Computed values

Within HSE, Y at the Zr position in ZrO₂ (Pca2₁) is found to have a nearest-neighbor Y-O distance (charge state +1) of 2.12 Å, an Y dopant offset from the lattice site at q = +1 of 0.25 Å, a nearest-neighbor Y-O distance (charge state -1) of 2.17 Å and an Y dopant offset from the lattice site at q = -1 of 0.04 Å.
Y at the In position in bixbyite In₂O₃ (substitutional on Wyckoff letter d (multiplicity 24), surrounded by 6 oxygen atoms averaging 2.19 Å away) was studied in r²SCAN, where its nearest-neighbor Y-O distance (charge state 0) equals 2.20 Å and its Y dopant offset from the lattice site at q = 0 equals 0.00 Å.
Y on Ti's site in tetragonal PbTiO3 (P4mm) was studied in HSE (remark: this charge state isn't settled), where its nearest-neighbor Y-O distance (charge state +1) equals 2.15 Å, its Y dopant offset from the lattice site at q = +1 equals 0.05 Å, its nearest-neighbor Y-O distance (charge state -1) equals 2.10 Å and its Y dopant offset from the lattice site at q = -1 equals 0.09 Å.